Calculated properties

We ran PET-OMat-S (machine-learned potential) on a neutral C vacancy in NbC (I4/mmm) (under +1.6% of biaxial strain in the (001) plane, 32-atom cell, C-rich) and found that its formation energy is -0.14 eV.

When BC8 C(001) surface (hydrogen-terminated film, 4.5 Å thick) is calculated with PBEsol, the distance between the film's outermost nuclei other than H is 2.961 Å and the shortest distance between two atoms other than H is 1.465 Å.

When Bi_Se in Se (P3121) (on 1 of 27 sublattice sites) is calculated with MACE-MPA-0+D3(BJ) (machine-learned potential) (remark: doubtful: it relaxed to a cell whose proportions differ from the given one's by over 8%), the substitution energy is -0.24 eV.

We ran PBE on ZrTa2C3(10-10) surface (P-3m1) (t_film = 8.3 Å) and found that its density of states within about 0.2 eV of the Fermi level is 0.338 states/eV per atom.

When N_C in zinc-blende GeC (F-43m) (on 1 of 16 sublattice sites) is calculated with PBE (remark: doubtful), the net spin moment of the cell is 0.106 μB and the largest spin moment on one atom is 0.006 μB.

We ran PBEsol on Ta substituting for Ti in TiAu2 (I4/mmm) (20% Ta) and found that its lattice constant a is 3.420 Å, its lattice constant c is 8.487 Å, its mean distance from the doped site to its 10 nearest neighbours is 2.814 Å and its change in volume per atom is 0.718 %.

When Ga_Cd (site 3 of 3) in ordered Cd0.75Zn0.25Se0.25Te0.75 (R3m) (on 1 of 12 sublattice sites) is calculated with PBE, the lattice constant a is 4.515 Å, the lattice constant c is 44.32 Å, the mean distance from the doped site to its 4 nearest neighbours is 2.764 Å and the change in volume per atom is 0.068 %.

We ran r2SCAN on SnPbSi4C5Ge (Cm) and found that its density of states within about 0.4 eV of the Fermi level is 0.123 states/eV per atom.

We ran PBEsol on neutral Cr_i in Rb3Cr2Cl9 (P63/mmc) (28 atoms per supercell) and found that its net spin moment of the cell is 18 μB and its largest spin moment on one atom is 3.521 μB.

When ordered Mg0.75Zn0.25Se (Cmmm) is calculated with PBEsol (remark: doubtful), the static dielectric constant is 30.3.

When neutral v_Si (4-fold site) in ZnSiO3 (Cm) (30-atom supercell, referenced to the pure elements) is calculated with r2SCAN (remark: doubtful: it includes the strain energy of another functional's geometry), the formation energy is 10.62 eV.

When a 2D sheet of GeBi2Te4 (R3m) (1-layer) is calculated with r2SCAN+rVV10, the cleavage energy is 0.32 J/m2.